[HSE06 on r²SCAN+rVV10 geometries] wurtzite Al0.75Sc0.25N co-doped with Ti on 8.33% of cation sites and C on 8.33% of anion sites, fully relaxed, one Al32Sc12Ti4C4N44 SQS, uniform switching through the layered hexagonal (P6_3/mmc) structure: computed band gap (at the transition state) = 2.12 eV
[HSE06 on r²SCAN+rVV10 geometries] 2L MoSSe (SeMoS–SMoSe, AbA BcB stacking), with -4% biaxial strain applied, stacking notation starts at the bottom, capitals mark anions (remark: not checked against measurements): computed band gap = 1.81 eV